Crystal & Symmetry & Method & Crystal density [g cm⁻³] & Signed distance to the hull of all other phases (positive above) [meV/atom] & Cohesive energy per atom [eV atom⁻¹] \\
\hline
manganese antimony telluride & R$\bar{3}$m & r²SCAN+rVV10 & 6.29 & 4 & 2.97 \\